Within r²SCAN+rVV10 with HSE06 band edges, Mo0.5W0.5Se2 on MoSe2 (remark: this method failed a lab check: barrier for holes) is found to have a valence band lineup (MoSe2 measured from Mo0.5W0.5Se2) of -0.192 eV. Within r2SCAN, YCu5 on AlGaAs2(001) is found to have an interface energy of 0.22 J/m². Within r²SCAN+rVV10, Pm-3n Nb3Te(110) on F-43m TiCoSb(110) (remark: this method failed a lab check: work of separation) is found to have a work of interfacial separation of 3.61 J/m². Within HSE06 with r²SCAN's spin-orbit shift, a vertical ZrSeS/SnS2 heterostructure of monolayers is found to have a calculated band gap of SnS2 of 2.457 eV and a calculated band gap of ZrSeS of 1.376 eV. P-3m1 La2O3(0001) on I41/amd Mo2N(101) was studied in r²SCAN+rVV10 (remark: an idealized interface; this method failed its lab check), where its frozen-ion inverse interfacial capacitance equals -1.2 m²/F and its clamped-ion equivalent oxide thickness change ΔEOT equals -0.4 Å. Within r²SCAN+rVV10, F-43m GaP(100) on P-421m BaTe3(001) is found to have a work of interfacial separation of 1.63 J/m², a shortest distance across the interface of 2.47 Å and an interface dipole potential of 0.63 eV. the a-Al2O3/crystalline HfVN2 interface, with 7 interfacial O atoms per nm² was studied in r2SCAN (remark: a learned potential made the glass), where its work function of the separated electrode equals 5.582 eV. the ErPt2/CdZnTe2(110) interface was studied in r²SCAN with HSE06 band edges (remark: this method failed its lab check; 4f levels left out), where its n-type barrier height equals 0.50 eV and its p-type barrier height equals 0.97 eV. WSi2(001) (I4/mmm) on a Lu2Ti2O7(100) (Fd-3m) substrate was studied in r²SCAN+rVV10, where its shortest distance across the interface equals 1.64 Å and its interface dipole potential equals -0.68 eV. P21/c NdSe2(100) on Ia-3 Mg3P2(100) was studied in r²SCAN+rVV10 with HSE06 band edges (remark: 4f levels left out), where its valence band lineup (NdSe2 measured from Mg3P2) equals -0.18 eV and its conduction band lineup (NdSe2 measured from Mg3P2) equals -1.96 eV. Ta2AlC(0001) (P6_3/mmc) on a Si3Ge(112) (P-4m2) [diamond structure (110)] substrate was studied in r²SCAN+rVV10, where its shortest distance across the interface equals 2.54 Å and its interface dipole potential equals 0.34 eV. Within r2SCAN, Ni3Mo on amorphous Al2O3 (remark: a learned potential made the glass; this method failed a lab check: effective work function on HfO₂) is found to have a metal gate effective work function of 4.388 eV. Within r²SCAN+rVV10 with HSE06 band edges, GaSe(0001) (P-6m2) on top of Y2SiO5(20-1) (C2/c) is found to have a valence band lineup (GaSe measured from Y2SiO5) of 1.83 eV and a conduction band lineup (GaSe measured from Y2SiO5) of -2.95 eV. Within r²SCAN+rVV10, FeCo(110) (Pm-3m) on a Bi12SiO20(110) (I23) substrate is found to have a shortest distance across the interface of 1.87 Å and an interface dipole potential of 0.64 eV. Within r²SCAN with HSE06 band edges, NiP on c-BN(110) (remark: this method failed its lab check) is found to have an n-type barrier height of 2.85 eV and a p-type barrier height of 2.93 eV. Within r²SCAN+rVV10, SrTiO3(110) (Pm-3m) on an AgInO2(01-12) (R-3m) substrate is found to have a work of interfacial separation of 1.23 J/m², a shortest distance across the interface of 1.85 Å and an interface dipole potential of 0.00 eV.